{"formula": "adsorbate-free In2O3(111) in the bixbyite structure", "case": "surface In atom (bonded to 5 O, and to Cl of the adsorbate; 0.8 Å below the adsorbate-free surface's top heavy atom; one of 2 alike) beside reacted SiH2Cl2 (split into ClH2Si (on O) and Cl (on In)), at a coverage of 0.56/nm²", "xc": "r²SCAN on r²SCAN+rVV10 geometries", "remark": "other products may be lower", "Q_Bader of In (ground state) [e]": 1.90, "Bader charge of In with the core hole (hole charge included) [e]": 2.31, "range of initial-state In 3d5/2 core-level shifts among like atoms (max − min) [eV]": 0.26}